Calculated properties

## TaO2F (P4/mmm), +0.75% uniaxial strain along [110]
PBEsol results
energy relative to the unstrained cell: 0.510 meV/atom
uniaxial stress, positive in tension: 1.571 GPa

## B₂NP (P3m1, trigonal), +0.5% uniaxial deformation along [11̄00]
MACE-MPA-0 (machine-learned potential) results
energy relative to the unstrained cell: 0.143 meV/atom
uniaxial stress, positive in tension: 1.021 GPa

## GeBiSbTe₄ (R3m, rhombohedral), -1.2% uniaxial deformation along [11̄00]
LDA results
energy relative to the unstrained cell: 0.786 meV/atom
uniaxial stress, positive in tension: -0.696 GPa

## ordered Mg₀.₂₅Zn₀.₇₅O (Amm2, orthorhombic), -1.2% uniaxial deformation along [010]
rigid-ion Morse (force field) results
energy relative to the unstrained cell: 0.521 meV/atom
uniaxial stress, positive in tension: -1.208 GPa